PET-OMat-S (machine-learned potential) predicts that ordered Zr0.5Ti0.5Ni (#6) (remark: doubtful) has a lowest zone-center optical phonon frequency (negative if imaginary) of 131.8 cm^-1.

PET-OMAD-S (machine-learned potential) predicts that a sheet of indium(II) sulfide (uniaxially strained by +1.5% along a shortest lattice vector) has a lowest zone-center optical phonon frequency (negative if imaginary) of 32.95 cm^-1.

MACE-MPA-0 (machine-learned potential) predicts that ordered Hg0.5Zn0.5S (#156) has a lowest zone-center optical phonon frequency (negative if imaginary) of 46.22 cm^-1.

MACE-MPA-0 (machine-learned potential) predicts that LiAl7 (P-6m2) has a lowest zone-center optical phonon frequency (negative if imaginary) of 34.73 cm^-1.

MACE-MPA-0 (machine-learned potential) predicts that ordered Ge0.75Si0.25 (#186) (-1.6% (0001) biaxial strain) has a lowest zone-center optical phonon frequency (negative if imaginary) of 57.67 cm^-1.

PBEsol predicts that Ba2OsAlS6 (#225) has a lowest zone-center optical phonon frequency (negative if imaginary) of -109.2 cm^-1.

PET-MAD-S 1.6 (machine-learned potential) gives Pb2CGe (#160) a lowest zone-center optical phonon frequency (negative if imaginary) of 23.69 cm^-1.

MACE-MPA-0 (machine-learned potential) predicts that BeCd2ZnSe4 (#6) has a lowest zone-center optical phonon frequency (negative if imaginary) of 26.30 cm^-1.